Computed values

- MgHg3S2Te2 [R3m], biaxially strained by -2% in the (0001) plane: DFT-r2SCAN (remark: without LO-TO splitting) highest Γ-point phonon frequency 285 1/cm
- Zn2SnSiSb3P [P1]: DFT-HSE06 average distance from Sb to its 4 nearest neighbors 2.676 Å
- InAl5As4P2 [P3m1]: PET-OMAD-S (machine-learned potential) mean atomic volume 22.9 Å³/atom
- potassium hafnium hydride (K2HfH6) [P-62m], biaxially strained by +0.5% in the (0001) plane: DFT-r2SCAN static εr 7.0
- TiSiC2 [R3m], under uniaxial strain of +1% in the [0001] direction: sX-LDA theoretical bandgap 1.73 eV
- LuBi3O4Br4 [I4mm]: HSE06+D3(BJ) bulk modulus 47 GPa
- RuIr5 [Cmmm], +3% biaxial strain in the (001) plane: DFT-PBEsol lowest optical-branch frequency at the BZ center (negative for an imaginary mode) 94.74 1/cm
- copper indium gallium telluride (Cu2InGaTe4) [I-42m]: DFT-r2SCAN lattice parameter a 6.141 Å, lattice parameter c 12.21 Å, density ρ 5.928 g/cm^3, average distance from each atom to its closest neighbor 2.618 Å